When a substitutional strontium impurity in diamond-cubic Ge is calculated with r2SCAN with HSE06 band edges (remark: an unsure finite-size correction; not converged with the cell's size; a charge may not be stable; this method missed its lab check on levels), the ZPL for capture of a valence-band hole (initial charge state -2) is 0.41 eV. We ran r2SCAN with HSE06 band edges on an iron interstitial defect in ZnInGaO4 (space group R3m, rhombohedral) (remark: a lower state may be missing; the guest may have taken a host atom's site; an unsure finite-size correction) and found that its ZPL for capture of a valence-band hole (initial charge state +2) is 2.16 eV, its lattice relaxation energy for hole capture by the +2 charge state is 1.45 eV and its full width at half maximum of the emission band at 300 K for hole capture at charge +2 is 0.69 eV. We ran DD-RSH-CAM on a palladium interstitial defect in zinc-blende SiC (remark: a lower state may be missing; this method missed its lab check on levels) and found that its ZPL position for electron capture by a center of charge +1 is 1.37 eV, its lattice reorganization energy λ (e⁻ capture, initial q = +1) is 0.57 eV, its mean phonon energy of the q → q − 1 electron-capture transition with q = +1 is 58 meV, its classical electron capture barrier ΔEb (initial charge +1) is 0.28 eV, its peak emission energy Eem for electron capture at charge +1 (if radiative) is 0.80 eV and its emission bandwidth at 300 K for electron capture by a center of charge +1 is 0.48 eV. When C on Te's site in trigonal Te (space group P3121) is calculated with r2SCAN+rVV10 with HSE06 band edges (remark: an unsure finite-size correction; a charge may not be stable; this method missed its lab check on levels), the ZPL for capture of a valence-band hole (initial charge state -2) is 0.36 eV. When molybdenum on the scandium site in ordered Sc0.125Al0.875N (space group Cm, monoclinic) (ordered alloy) is calculated with r2SCAN with HSE06 band edges, the ZPL position for electron capture by a center of charge +2 is 3.26 eV, the lattice reorganization energy λ (e⁻ capture, initial q = +2) is 0.69 eV, the mean phonon energy of the q → q − 1 electron-capture transition with q = +2 is 95 meV, the S (Huang–Rhys, lower bound) for e⁻ capture at q = +2 is 7.3, the classical electron capture barrier ΔEb (initial charge +2) is 2.41 eV and the emission bandwidth at 300 K for electron capture by a center of charge +2 is 0.62 eV. When calcium on the aluminum site in ordered In0.125Al0.875N (space group Cm, monoclinic) (alloy with ordered site occupancy, 2a crystallographic site with 4 adjacent nitrogen atoms, 1.91 Å away on average) is calculated with HSE06 hybrid DFT (remark: not checked against measurements), the ZPL position for electron capture by a center of charge 0 is 3.70 eV, the lattice reorganization energy λ (e⁻ capture, initial q = 0) is 0.68 eV, the mean phonon energy of the q → q − 1 electron-capture transition with q = 0 is 68 meV, the S (Huang–Rhys, lower bound) for e⁻ capture at q = 0 is 10.0, the classical electron capture barrier ΔEb (initial charge 0) is 3.33 eV and the peak emission energy Eem for electron capture at charge 0 (if radiative) is 3.01 eV. We ran r2SCAN with HSE06 band edges on a ruthenium interstitial defect in α-quartz GeO2 (remark: a lower state may be missing; an unsure finite-size correction) and found that its ZPL position for electron capture by a center of charge +3 is 3.19 eV, its lattice reorganization energy λ (e⁻ capture, initial q = +3) is 1.06 eV and its emission bandwidth at 300 K for electron capture by a center of charge +3 is 0.62 eV. We ran DD-RSH-CAM on chlorine on the oxygen site in B-Ta2O5 (space group C2/c, monoclinic) (site 4e (2 × Ta, mean bond length 1.91 Å)) (remark: this method missed its lab check on levels) and found that its ZPL for capture of a valence-band hole (initial charge state 0) is 5.14 eV, its lattice relaxation energy for hole capture by the 0 charge state is 0.81 eV, its average phonon energy ⟨ħω⟩ for hole trapping at a defect of charge 0 is 85 meV, its lower bound on the electron–phonon coupling strength (Huang–Rhys S) for hole capture at defect charge 0 is 9.5, its crossing-point barrier for nonradiative multiphonon hole capture by the center in charge state 0 is 5.82 eV and its Eem (radiative h⁺ capture, initial charge 0) is 4.33 eV. We ran DD-RSH-CAM on tungsten on the niobium site in B-Nb2O5 (space group C2/c, monoclinic) (remark: a lower state may be missing) and found that its ZPL for capture of a valence-band hole (initial charge state 0) is 4.07 eV, its lattice relaxation energy for hole capture by the 0 charge state is 1.01 eV, its average phonon energy ⟨ħω⟩ for hole trapping at a defect of charge 0 is 88 meV, its lower bound on the electron–phonon coupling strength (Huang–Rhys S) for hole capture at defect charge 0 is 11.6, its crossing-point barrier for nonradiative multiphonon hole capture by the center in charge state 0 is 2.31 eV and its Eem (radiative h⁺ capture, initial charge 0) is 3.06 eV. When rhenium on the zirconium site in monoclinic ZrO2 is calculated with r2SCAN with HSE06 band edges, the ZPL for capture of a valence-band hole (initial charge state 0) is 3.05 eV, the lattice relaxation energy for hole capture by the 0 charge state is 1.26 eV, the average phonon energy ⟨ħω⟩ for hole trapping at a defect of charge 0 is 52 meV, the lower bound on the electron–phonon coupling strength (Huang–Rhys S) for hole capture at defect charge 0 is 24.3, the crossing-point barrier for nonradiative multiphonon hole capture by the center in charge state 0 is 0.63 eV and the full width at half maximum of the emission band at 300 K for hole capture at charge 0 is 0.69 eV. When phosphorus on the fluorine site in tetragonal MgF2 is calculated with HSE06 hybrid DFT, the ZPL for capture of a valence-band hole (initial charge state +1) is 4.85 eV, the lattice relaxation energy for hole capture by the +1 charge state is 3.04 eV, the Eem (radiative h⁺ capture, initial charge +1) is 1.81 eV and the full width at half maximum of the emission band at 300 K for hole capture at charge +1 is 1.01 eV. When a zinc interstitial defect in tetragonal PbTiO3 (space group P4mm, tetragonal) is calculated with HSE06 hybrid DFT (remark: a lower state may be missing; this method missed its lab check on levels), the ZPL for capture of a valence-band hole (initial charge state +1) is 2.69 eV, the lattice relaxation energy for hole capture by the +1 charge state is 0.93 eV, the average phonon energy ⟨ħω⟩ for hole trapping at a defect of charge +1 is 80 meV, the lower bound on the electron–phonon coupling strength (Huang–Rhys S) for hole capture at defect charge +1 is 11.6, the crossing-point barrier for nonradiative multiphonon hole capture by the center in charge state +1 is 0.84 eV and the Eem (radiative h⁺ capture, initial charge +1) is 1.76 eV. We ran r2SCAN with HSE06 band edges on cobalt on the germanium site in ordered Ge0.25Si0.75 (space group P-4m2, tetragonal) (ordered alloy) (remark: this method missed its lab check on levels) and found that its ZPL for capture of a valence-band hole (initial charge state -1) is 0.66 eV, its lattice relaxation energy for hole capture by the -1 charge state is 0.13 eV, its average phonon energy ⟨ħω⟩ for hole trapping at a defect of charge -1 is 30 meV, its lower bound on the electron–phonon coupling strength (Huang–Rhys S) for hole capture at defect charge -1 is 4.4, its crossing-point barrier for nonradiative multiphonon hole capture by the center in charge state -1 is 0.55 eV and its full width at half maximum of the emission band at 300 K for hole capture at charge -1 is 0.20 eV. We ran DD-RSH-CAM on a chromium interstitial defect in ordered In0.75Al0.25As (space group P-43m, cubic) (ordered alloy) (remark: a lower state may be missing; a charge may not be stable; this method missed its lab check on levels) and found that its ZPL position for electron capture by a center of charge +2 is 0.92 eV, its lattice reorganization energy λ (e⁻ capture, initial q = +2) is 0.15 eV, its mean phonon energy of the q → q − 1 electron-capture transition with q = +2 is 25 meV, its S (Huang–Rhys, lower bound) for e⁻ capture at q = +2 is 6.2, its classical electron capture barrier ΔEb (initial charge +2) is 0.97 eV and its peak emission energy Eem for electron capture at charge +2 (if radiative) is 0.77 eV. When lanthanum on the lead site in Pb2ZrTiO6 (space group R3m, rhombohedral) (site 3a, first coordination shell 9 × O, average site–O distance 2.77 Å) is calculated with HSE06 hybrid DFT (remark: a lower state may be missing; this method missed its lab check on levels), the ZPL for capture of a valence-band hole (initial charge state 0) is 3.28 eV, the lattice relaxation energy for hole capture by the 0 charge state is 0.75 eV, the average phonon energy ⟨ħω⟩ for hole trapping at a defect of charge 0 is 78 meV, the lower bound on the electron–phonon coupling strength (Huang–Rhys S) for hole capture at defect charge 0 is 9.6, the crossing-point barrier for nonradiative multiphonon hole capture by the center in charge state 0 is 2.12 eV and the Eem (radiative h⁺ capture, initial charge 0) is 2.53 eV. We ran r2SCAN with HSE06 band edges on titanium on the calcium site in fluorite CaF2 (remark: this method missed its lab check on levels) and found that its ZPL position for electron capture by a center of charge +2 is 5.67 eV, its lattice reorganization energy λ (e⁻ capture, initial q = +2) is 1.93 eV, its mean phonon energy of the q → q − 1 electron-capture transition with q = +2 is 54 meV, its S (Huang–Rhys, lower bound) for e⁻ capture at q = +2 is 35.5, its classical electron capture barrier ΔEb (initial charge +2) is 1.81 eV and its emission bandwidth at 300 K for electron capture by a center of charge +2 is 0.86 eV. We ran HSE06 hybrid DFT on gallium on the molybdenum site in 3R-MoS2 (remark: not checked against measurements) and found that its ZPL position for electron capture by a center of charge 0 is 1.05 eV, its lattice reorganization energy λ (e⁻ capture, initial q = 0) is 0.07 eV, its peak emission energy Eem for electron capture at charge 0 (if radiative) is 0.98 eV and its emission bandwidth at 300 K for electron capture by a center of charge 0 is 0.14 eV. We ran r2SCAN+rVV10 with HSE06 band edges on zinc on the molybdenum site in 2H-MoSe2 (space group P63/mmc, hexagonal) and found that its ZPL for capture of a valence-band hole (initial charge state -2) is 1.05 eV, its lattice relaxation energy for hole capture by the -2 charge state is 0.07 eV and its full width at half maximum of the emission band at 300 K for hole capture at charge -2 is 0.14 eV. We ran DD-RSH-CAM on carbon on the aluminum site in MgAl2O4 spinel (remark: this method missed its lab check on levels) and found that its ZPL for capture of a valence-band hole (initial charge state 0) is 5.91 eV, its lattice relaxation energy for hole capture by the 0 charge state is 2.55 eV, its average phonon energy ⟨ħω⟩ for hole trapping at a defect of charge 0 is 98 meV, its lower bound on the electron–phonon coupling strength (Huang–Rhys S) for hole capture at defect charge 0 is 26.0, its crossing-point barrier for nonradiative multiphonon hole capture by the center in charge state 0 is 1.11 eV and its Eem (radiative h⁺ capture, initial charge 0) is 3.36 eV. We ran r2SCAN with HSE06 band edges on a copper interstitial defect in anatase TiO2 (remark: a lower state may be missing) and found that its ZPL position for electron capture by a center of charge +3 is 2.14 eV, its lattice reorganization energy λ (e⁻ capture, initial q = +3) is 0.88 eV, its mean phonon energy of the q → q − 1 electron-capture transition with q = +3 is 73 meV, its S (Huang–Rhys, lower bound) for e⁻ capture at q = +3 is 12.1, its classical electron capture barrier ΔEb (initial charge +3) is 0.45 eV and its emission bandwidth at 300 K for electron capture by a center of charge +3 is 0.63 eV. When cobalt on the tin site in tetragonal rutile SnO2 is calculated with DD-RSH-CAM (remark: this method missed its lab check on levels), the ZPL position for electron capture by a center of charge 0 is 2.13 eV, the lattice reorganization energy λ (e⁻ capture, initial q = 0) is 1.33 eV, the mean phonon energy of the q → q − 1 electron-capture transition with q = 0 is 50 meV, the S (Huang–Rhys, lower bound) for e⁻ capture at q = 0 is 26.6, the classical electron capture barrier ΔEb (initial charge 0) is 0.12 eV and the peak emission energy Eem for electron capture at charge 0 (if radiative) is 0.79 eV. When La on Hf's site in HfO2 (space group Pca21) is calculated with HSE06 hybrid DFT (remark: not checked against measurements), the ZPL position for electron capture by a center of charge 0 is 5.33 eV, the lattice reorganization energy λ (e⁻ capture, initial q = 0) is 1.47 eV, the mean phonon energy of the q → q − 1 electron-capture transition with q = 0 is 71 meV, the S (Huang–Rhys, lower bound) for e⁻ capture at q = 0 is 20.6, the classical electron capture barrier ΔEb (initial charge 0) is 2.52 eV and the peak emission energy Eem for electron capture at charge 0 (if radiative) is 3.85 eV. We ran r2SCAN with HSE06 band edges on a silicon interstitial defect in α-Ga2O3 (remark: a lower state may be missing; an unsure finite-size correction) and found that its ZPL for capture of a valence-band hole (initial charge state +2) is 3.47 eV, its lattice relaxation energy for hole capture by the +2 charge state is 1.55 eV, its average phonon energy ⟨ħω⟩ for hole trapping at a defect of charge +2 is 70 meV, its lower bound on the electron–phonon coupling strength (Huang–Rhys S) for hole capture at defect charge +2 is 22.1, its crossing-point barrier for nonradiative multiphonon hole capture by the center in charge state +2 is 0.59 eV and its full width at half maximum of the emission band at 300 K for hole capture at charge +2 is 0.83 eV. We ran HSE06 hybrid DFT on interstitial W in AlSb (space group F-43m) (remark: a lower state may be missing; this method missed its lab check on levels) and found that its ZPL position for electron capture by a center of charge +1 is 1.16 eV, its lattice reorganization energy λ (e⁻ capture, initial q = +1) is 0.14 eV, its mean phonon energy of the q → q − 1 electron-capture transition with q = +1 is 31 meV, its S (Huang–Rhys, lower bound) for e⁻ capture at q = +1 is 4.5, its classical electron capture barrier ΔEb (initial charge +1) is 1.85 eV and its peak emission energy Eem for electron capture at charge +1 (if radiative) is 1.02 eV. We ran r2SCAN with HSE06 band edges on molybdenum on the aluminum site in YAG (Y3Al5O12) (space group Ia-3d, cubic) (site 16a, first coordination shell 6 × O, average site–O distance 1.92 Å) and found that its ZPL position for electron capture by a center of charge +2 is 3.57 eV, its lattice reorganization energy λ (e⁻ capture, initial q = +2) is 0.98 eV, its mean phonon energy of the q → q − 1 electron-capture transition with q = +2 is 86 meV, its S (Huang–Rhys, lower bound) for e⁻ capture at q = +2 is 11.4, its classical electron capture barrier ΔEb (initial charge +2) is 1.70 eV and its emission bandwidth at 300 K for electron capture by a center of charge +2 is 0.71 eV. We ran DD-RSH-CAM on Cr on B's site in h-BN (space group P63/mmc) (remark: this method missed its lab check on levels) and found that its ZPL position for electron capture by a center of charge +1 is 4.84 eV, its lattice reorganization energy λ (e⁻ capture, initial q = +1) is 0.81 eV, its mean phonon energy of the q → q − 1 electron-capture transition with q = +1 is 114 meV, its S (Huang–Rhys, lower bound) for e⁻ capture at q = +1 is 7.1, its classical electron capture barrier ΔEb (initial charge +1) is 5.03 eV and its peak emission energy Eem for electron capture at charge +1 (if radiative) is 4.03 eV. When chromium on the aluminum site in YAl3N4 (space group Cm, monoclinic) (alloy with ordered site occupancy, 2a crystallographic site with 4 adjacent nitrogen atoms, 1.95 Å away on average) is calculated with r2SCAN with HSE06 band edges (remark: this method missed its lab check on levels), the ZPL for capture of a valence-band hole (initial charge state 0) is 2.10 eV, the lattice relaxation energy for hole capture by the 0 charge state is 0.73 eV, the average phonon energy ⟨ħω⟩ for hole trapping at a defect of charge 0 is 71 meV, the lower bound on the electron–phonon coupling strength (Huang–Rhys S) for hole capture at defect charge 0 is 10.3, the crossing-point barrier for nonradiative multiphonon hole capture by the center in charge state 0 is 0.64 eV and the full width at half maximum of the emission band at 300 K for hole capture at charge 0 is 0.57 eV. We ran HSE06 hybrid DFT on zirconium on the germanium site in orthorhombic GeSe (remark: a less sure level) and found that its ZPL position for electron capture by a center of charge +2 is 0.78 eV, its lattice reorganization energy λ (e⁻ capture, initial q = +2) is 0.46 eV, its mean phonon energy of the q → q − 1 electron-capture transition with q = +2 is 9 meV, its S (Huang–Rhys, lower bound) for e⁻ capture at q = +2 is 51.2 and its classical electron capture barrier ΔEb (initial charge +2) is 0.06 eV. We ran r2SCAN with HSE06 band edges on As on O's site in HfZrO4 (space group Cmmm) (on the 4g site with 1 Hf + 2 Zr neighbours at a mean 2.10 Å) (remark: this method missed its lab check on levels) and found that its ZPL for capture of a valence-band hole (initial charge state -1) is 2.81 eV, its lattice relaxation energy for hole capture by the -1 charge state is 0.93 eV, its average phonon energy ⟨ħω⟩ for hole trapping at a defect of charge -1 is 55 meV, its lower bound on the electron–phonon coupling strength (Huang–Rhys S) for hole capture at defect charge -1 is 16.8, its crossing-point barrier for nonradiative multiphonon hole capture by the center in charge state -1 is 0.95 eV and its full width at half maximum of the emission band at 300 K for hole capture at charge -1 is 0.60 eV. We ran r2SCAN with HSE06 band edges + a polaron self-interaction correction on Ca on Al's site in alpha-Al2O3 (space group R-3c) (remark: this method missed its lab check on levels) and found that its ZPL position for electron capture by a center of charge 0 is 6.26 eV, its lattice reorganization energy λ (e⁻ capture, initial q = 0) is 1.57 eV, its mean phonon energy of the q → q − 1 electron-capture transition with q = 0 is 88 meV, its S (Huang–Rhys, lower bound) for e⁻ capture at q = 0 is 17.7, its classical electron capture barrier ΔEb (initial charge 0) is 3.51 eV and its emission bandwidth at 300 K for electron capture by a center of charge 0 is 0.91 eV. When tin on the hafnium site in zircon-type HfSiO4 is calculated with r2SCAN with HSE06 band edges, the ZPL for capture of a valence-band hole (initial charge state -2) is 5.05 eV, the lattice relaxation energy for hole capture by the -2 charge state is 1.15 eV, the average phonon energy ⟨ħω⟩ for hole trapping at a defect of charge -2 is 76 meV, the lower bound on the electron–phonon coupling strength (Huang–Rhys S) for hole capture at defect charge -2 is 15.1, the crossing-point barrier for nonradiative multiphonon hole capture by the center in charge state -2 is 3.31 eV and the full width at half maximum of the emission band at 300 K for hole capture at charge -2 is 0.74 eV. We ran DD-RSH-CAM on copper on the tungsten site in 2H-WSe2 (remark: this method missed its lab check on levels) and found that its ZPL position for electron capture by a center of charge 0 is 0.98 eV, its lattice reorganization energy λ (e⁻ capture, initial q = 0) is 0.04 eV, its peak emission energy Eem for electron capture at charge 0 (if radiative) is 0.94 eV and its emission bandwidth at 300 K for electron capture by a center of charge 0 is 0.11 eV.